Calculated properties

We ran LDA on antifluorite Mg2Ge (Fm-3m) (under uniaxial strain of +2% in the [001] direction) and found that its photon energy at which the absorption coefficient reaches 10 μm⁻¹ is 1.521 eV, its reflectance (589 nm) is 52.80 %, its refractive index n (λ = 589 nm) is 5.921, its optical extinction coefficient at a wavelength of 589 nm is 1.507, its refractive index n (λ = 193 nm) is 0.398 and its optical extinction coefficient at a wavelength of 193 nm is 2.064. In experiments on unstrained Mg2Ge (Fm-3m), the refractive index is 3.9 (at 550 nm, approximate value).
We ran TASK on Al2GeS (I-42d) (at 6 GPa) and found that its photon energy at which the absorption coefficient reaches 10 μm⁻¹ is 3.139 eV, its reflectance (589 nm) is 25.02 %, its refractive index n (λ = 589 nm) is 3.001, its optical extinction coefficient at a wavelength of 589 nm is 0.001, its refractive index n (λ = 193 nm) is 2.034 and its optical extinction coefficient at a wavelength of 193 nm is 2.324.
When RaPtCl6 (R-3m) (+0.75% equibiaxial strain in (0001)) is calculated with LAK, the photon energy at which the absorption coefficient reaches 10 μm⁻¹ is 2.931 eV, the reflectance (589 nm) is 14.96 %, the refractive index n (λ = 589 nm) is 2.262, the optical extinction coefficient at a wavelength of 589 nm is 0.001, the refractive index n (λ = 193 nm) is 1.347 and the optical extinction coefficient at a wavelength of 193 nm is 0.541.
We ran HSE06 on AgGaSeSO8 (C2/m) (C2/m configuration, 100% heteroatomic pairs) and found that its photon energy at which the absorption coefficient reaches 10 μm⁻¹ is 6.321 eV, its reflectance (589 nm) is 7.125 %, its refractive index n (λ = 589 nm) is 1.728, its optical extinction coefficient at a wavelength of 589 nm is 0.000, its refractive index n (λ = 193 nm) is 1.990 and its optical extinction coefficient at a wavelength of 193 nm is 0.173.
When monoclinic Y2O3 (C2/m) (at 20 gigapascals) is calculated with HSE06, the photon energy at which the absorption coefficient reaches 10 μm⁻¹ is 6.746 eV, the reflectance (589 nm) is 10.87 %, the refractive index n (λ = 589 nm) is 1.984, the optical extinction coefficient at a wavelength of 589 nm is 0.000, the refractive index n (λ = 193 nm) is 2.449 and the optical extinction coefficient at a wavelength of 193 nm is 0.043. In experiments on Y2O3 (B-type, C2/m) at ambient pressure, the refractive index is 1.97 (at 589 nm, only one index listed).
We ran r²SCAN on MgGa2SnN4 (Fmm2) and found that its photon energy at which the absorption coefficient reaches 10 μm⁻¹ is 3.208 eV, its reflectance (589 nm) is 18.75 %, its refractive index n (λ = 589 nm) is 2.487, its optical extinction coefficient at a wavelength of 589 nm is 0.291, its refractive index n (λ = 193 nm) is 2.570 and its optical extinction coefficient at a wavelength of 193 nm is 1.088.
We ran HSE06+D3 on CI4 (I-42m) and found that its photon energy at which the absorption coefficient reaches 10 μm⁻¹ is 3.504 eV, its reflectance (589 nm) is 12.57 %, its refractive index n (λ = 589 nm) is 2.099, its optical extinction coefficient at a wavelength of 589 nm is 0.000, its refractive index n (λ = 193 nm) is 1.756 and its optical extinction coefficient at a wavelength of 193 nm is 0.490.
We ran r²SCAN on CsTaN2O8 (C2/m) and found that its photon energy at which the absorption coefficient reaches 10 μm⁻¹ is 3.745 eV, its reflectance (589 nm) is 11.68 %, its refractive index n (λ = 589 nm) is 2.039, its optical extinction coefficient at a wavelength of 589 nm is 0.001, its refractive index n (λ = 193 nm) is 1.770 and its optical extinction coefficient at a wavelength of 193 nm is 0.508.